{"compound": "tetragonal CaC₂ (110) surface", "system": "13.5 Å film", "method": "DFT (r2SCAN)", "ionization potential [eV]": 5.17}
{"compound": "HfNbO4", "space_group": "Pmmn", "system": "(100) surface, 7.1 Å film", "method": "DFT-PBE", "ionization potential [eV]": 3.21}
{"compound": "Ga6SeS5", "system": "sheet", "method": "HSEsol", "remark": "doubtful", "ionization potential [eV]": 6.68}
{"compound": "Sr₃P₄ (010) surface", "space_group": "Fdd2, #43", "system": "12.9 Å film", "method": "hybrid DFT (HSE06)", "ionization potential [eV]": 3.60}